Mg3Sn [Pm-3m] by r2SCAN meta-GGA -> magnetization M 0.00 μB per atom
rhombohedral KSrCrF6 [R3, no. 146] by r2SCAN+U (remark: the magnetic order is undecided) -> magnetization M 0.33 μB per atom
tetragonal Cr(SO4)F [I-4, no. 82] by r2SCAN meta-GGA -> magnetization M 0.00 μB per atom
YPt2In [P63/mmc] by HSE06 hybrid DFT -> magnetization M 0.00 μB per atom